DFT results

| Compound | Space group | Theory | 450 nm reflectance [%] | 550 nm reflectance [%] | 633 nm reflectance [%] | 650 nm reflectance [%] |
|---|---|---|---|---|---|---|
| CaY2Ge2 | P4/mbm | r²SCAN | 46 | 44 | 48 | 48 |
| Ir3PtZr4 | Pm | r²SCAN | 51 | 50 | 48 | 49 |